We ran r2SCAN+rVV10 on the band of the N-C stretch of CH2 bonded to C and N (mixed with the C-C stretch of CH3 bonded to C; the lower in wavenumber of 2 such; one mode per cell) at the reacting site after the step O-H* + Hf(NEtMe)4 → O-Hf(NEtMe)3* + HNEtMe on OH-terminated α-cristobalite SiO2(101) with 4.9 single Si-OH groups per nm² (1.6 nm² surface cell) (remark: not checked against measurements; the product may have lower forms) and found that its surface-normal component of the infrared intensity per cell is 12 km/mol.